First-principles data

1. NiSi2 (Fm-3m), dissolved Sb, rich limits set by the pure elements or spontaneous vacancies, ignoring other compounds: optB86b-vdW on r²SCAN geometries (remark: not checked against measurements) equilibrium activation energy of diffusion as an interstitial, from its most stable site (Ni-rich) 5.60 eV, equilibrium activation energy of diffusion as an interstitial, from its most stable site (Si-rich) 5.11 eV
2. a-InZnO (In:Zn = 1:2), O atom (neighbours Zn at 1.91 Å (which has 4 O), Zn at 1.93 Å (4 O), In at 2.15 Å (5 O); 3.14 Å from the defect) at an O vacancy (charge +2; the missing O was bonded to 1 In and 3 Zn; nearest metals Zn at 2.5 Å, In at 2.8 Å, Zn at 2.9 Å, Zn at 3.0 Å and Zn at 3.1 Å), 1 eV smearing, energy calibration from the experimental ZnO peak position: r²SCAN with half a core hole (remark: not checked against measurements; a learned potential made the glass) peak cross-section of the O K-edge absorption (1st of 5 peaks) 0.92 Mb, peak cross-section of the O K-edge absorption (2nd of 5 peaks) 0.87 Mb, peak cross-section of the O K-edge absorption (3rd of 5 peaks) 0.65 Mb, peak cross-section of the O K-edge absorption (4th of 5 peaks) 0.61 Mb, peak cross-section of the O K-edge absorption (5th of 5 peaks) 0.64 Mb
3. the reaction MoH2Cp2* → MoH2(Cp)* + (Cp)* on Mo(110) precovered with 11.4 NH per nm², 1.75 nm² cell: rev-vdW-DF2 (remark: this method missed its lab check on clean surfaces' barriers; the clean surface was searched harder than the layer; it binds differently on the clean surface) energy of the transition state less that on the clean surface, both relative to the gas 5.36 eV
4. Sn(NMe2)4 adsorbed on bare In0.5Ga0.5As(110), not dissociated, surface concentration 0.51E14 cm-2: r²SCAN+rVV10 (remark: this method missed its lab check; partly dissociated, with a bond stretched by over 18%; the alloy is an ordered stand-in) adsorption energy (negative if bound) -2.29 eV
5. extra O atom at an interstitial site near the amorphous HfO<sub>2</sub>/amorphous In<sub>3</sub>GaZn<sub>2</sub>O<sub>8</sub> interface, 4.3 Å into the amorphous In3GaZn2O8 from interface 2, bonded to 1 In + 2 O at charge +2, bonded to 3 In + 1 Zn at charge -2, Fermi level at the VBM of amorphous In3GaZn2O8, against O2 molecules: hybrid DFT (HSE06) (remark: one site in one model; includes a wider rearrangement of the stack; not converged with the cell's size; not checked against measurements) formation energy (charge -1) 2.98 eV, formation energy (charge -2) 3.85 eV
6. tetragonal CuAl<sub>2</sub> (copper dialuminide) (I4/mcm, #140), V impurity, chemical potentials bounded by the elemental phases or spontaneous vacancy formation, competing compounds not considered: RPBE on r²SCAN geometries (remark: the same calculation in r2SCAN missed its lab check; this route is in doubt) equilibrium activation energy of diffusion by Al vacancies, from its most stable site (Cu-rich) 1.70 eV, equilibrium activation energy of diffusion by Al vacancies, from its most stable site (Al-rich) 1.95 eV
7. Si (elemental silicon), tin–nickel complex (Sn<sub>Si</sub>–Ni<sub>i</sub>), total magnetic moment 1 μB for q = +1 and 0 μB for q = 0: hybrid DFT (HSE06) (remark: the pair isn't bound at some charges) transition level above valence band (+1/0) 0.16 eV, transition level below conduction band (+1/0) 0.98 eV
8. Ca/Hf co-substituted wurtzite Al<sub>0.67</sub>Sc<sub>0.33</sub>N with cation-site fractions of 4.17% Ca and 4.17% Hf, no applied stress, one SQS realization with cell contents Al<sub>28</sub>Sc<sub>16</sub>Hf<sub>2</sub>Ca<sub>2</sub>N<sub>48</sub>: DFT (r2SCAN) (remark: the same calculation in r2SCAN+rVV10 missed its lab check) electromechanical coupling kt² 20.8 %
9. theta-Al2O3 (C2/m), Hf on Al's site next to Si on Al's site, charge +1, spin 1/2, on the Al site with 4 O at a mean 1.77 Å and the Al site with 6 O at a mean 1.93 Å, about Cs symmetry, nucleus: O with 3 Al at 1.78 to 1.84 Å, 3.14 Å from the atom with the most spin: hybrid DFT (HSE06) (remark: this charge is never the stable one) net p spin on the atom (in its PAW sphere) 0.042 electrons
10. MgO(100) with each replaced O exchanged for 2 F, 11.4 per nm², starting from the bare surface, recoil ejection of MgF from the surface, whole MgF group kicked away from the surface along its normal, ligands shared with neighbours included, 4 Mg-F and 1 F-Mg surface bonds, Mg 0.45 Å below the topmost atom, 1.41 nm² slab cell at 0 K: r²SCAN molecular dynamics (remark: not checked against measurements; the threshold for a recoil of one of its atoms alone could be quite different) threshold recoil energy 13.3 eV, ratio of the threshold recoil energy to the frozen-atom removal energy 1.24
11. Si4O5N2 on Si(001), Si atom (bonded to 4 Si at 2.34 to 2.37 Å; 2.6 Å from the defect's centre; 7.5 Å into the Si from the other interface) at interstitial H (charge -1; 7.9 Å into the Si from the interface) in a stack: PBEsol ΔSCF on HSE06 geometries (remark: atoms' shifts narrowly missed their lab check; one small model of the interface; the frozen core made Si's shifts 12% too large in test molecules) core-level Si 2p binding-energy shift (relative to the same atom without the defect) -0.53 eV, initial-state part of the Si 2p shift (relative to the same atom without the defect) -0.49 eV, final-state (screening) part of the Si 2p shift (relative to the same atom without the defect) -0.04 eV
12. stepped (0001) surface of 4H-SiC (bilayer step height), all other surface sites capped by H, reaction SiH3Cl(g) → SiH3* + Cl* (dissociative adsorption) at two neighbouring atoms of a step's edge (bare C and bare C), lateral cell area of 2.62 nm²: r²SCAN+rVV10 (remark: not checked against measurements) adsorption energy before reaction (negative if bound) -0.24 eV, reaction energy (from the separated reactants to the product) -1.79 eV